[DFT (LDA)] trigonal GePb2Te3 (space group P-3m1, #164) (remark: without LO-TO splitting): highest-frequency Γ mode without LO–TO splitting = 144 cm⁻¹
[r2SCAN+D3(BJ)-ATM] rhombohedral Al4As7In3 (space group R3m, #160): formation energy per atom = -0.5 eV atom⁻¹
[hybrid DFT (HSE06)] cubic Ca3O4Sr (space group Pm-3m, #221), (001) biaxial strain, ε = +3%: calculated Eg = 4.8 eV
[rVV10] orthorhombic CdO4Sn3 (space group Amm2, #38), +2% (001) biaxial strain, out-of-plane dimension fixed (remark: doubtful: the gap is so narrow that the bands may be crossed or inverted): calculated Eg = 0.1 eV